DFT results

| Compound | Symmetry | System | Theory | Work function [eV] |
|---|---|---|---|---|
| Pd$_2$AsSe (001) surface | P2$_1$/c, monoclinic | 14.2 Å thin film | AM05 | 4.83 |
| ScPd (010) surface | Cmcm, orthorhombic | 9.8 Å thin film | MS-PBEl | 3.32 |
| Zr$_2$Se (11-20) surface | P6$_3$/mmc, hexagonal | 6.9 Å thin film | PBEsol | 3.59 |
| Zr$_2$BN (001) surface | Cmcm, orthorhombic | 6.4 Å thin film | PBEsol | 3.38 |